thermal ALD of NiSi₂ on Si-terminated NiSi₂(111) using Ni(CH₂CHCH₂)₂ and then SiH₄, doses: 10 Pa for 2 s then 100 Pa for 10 s, with 5 s purges by a mean-field microkinetic model on rev-vdW-DF2 (worse than guessing on published processes) (remark: this model missed its lab check; growth from the precursor alone may be false; the model has no sink for the precursor's carbon, so any that stays limits growth; saturation is unsure, as dense layers rebuild the surface; unlimited, CVD-like growth from an endless supply of gas, off the film's composition, with solid C favoured) → net areal density of Ni atoms added per cycle at 300 °C 8.5 atoms/nm², net areal density of Si atoms added per cycle at 300 °C 1.8 atoms/nm², net areal density of Ni atoms added per cycle at 400 °C 800 atoms/nm², net areal density of Si atoms added per cycle at 400 °C 13 atoms/nm²
thermal ALD of NiSi on Ni/Si-terminated NiSi(111) from Ni(dmap)2, then SiH3N(CH3)2, doses: 10 Pa for 2 s then 100 Pa for 10 s, with 5 s purges, dmap: 1-dimethylamino-2-propoxide by a mean-field microkinetic model on rev-vdW-DF2 (worse than guessing on published processes) (remark: this model missed its lab check; the precursor already loosens a ligand as it lands; the model has no sink for the precursor's carbon, so any that stays limits growth; saturation is unsure, as dense layers rebuild the surface; no growth of NiSi, with solid SiO2 favoured; that may be false, as this functional puts deposition too far uphill; not yet steady) → net areal density of Ni atoms added per cycle at 400 °C 0.013 atoms/nm², net areal density of Si atoms added per cycle at 400 °C 0.027 atoms/nm²
thermal ALD of Ni2Si on Ni-terminated δ-Ni2Si(100) (axes b < a < c) from Ni(tmeda)Cl2, then SiHCl3, then H2, doses: 10 Pa for 2 s then 100 Pa for 10 s then 100 Pa for 10 s, with 5 s purges, tmeda: tetramethylethylenediamine by a mean-field microkinetic model on optB88-vdW//rev-vdW-DF2 (worse than guessing on published processes) (remark: this model missed its lab check; growth from the precursor alone may be false; the model has no sink for the precursor's carbon, so any that stays limits growth; some by-products' volatility is assumed; self-limited growth; the amount may depend on the film's assumed reach) → net areal density of Ni atoms added per cycle at 200 °C 12 atoms/nm², net areal density of Si atoms added per cycle at 200 °C 5.8 atoms/nm², net areal density of Ni atoms added per cycle at 300 °C 22 atoms/nm², net areal density of Si atoms added per cycle at 300 °C 11 atoms/nm², net areal density of Ni atoms added per cycle at 400 °C 18 atoms/nm², net areal density of Si atoms added per cycle at 400 °C 8.8 atoms/nm²